Formula	Symmetry	Case	Method	CBM effective mass [m₀]	experiment
moganite (silica)	C2/c	-1.5% uniaxial strain along [100]	PBEsol	0.50	SiO2 (amorphous): electron mass = 0.5 m_e (film, tunnelling effective mass, thermally grown thin oxide, Fowler-Nordheim tunnelling)
CaPtO3	P6_3mc	-	HSE06	2.59	-
InGa4Al2As7	R3m	-	r2SCAN	0.06	-
α-magnesium sesquicarbide	-	at 6 GPa	r2SCAN	0.46	-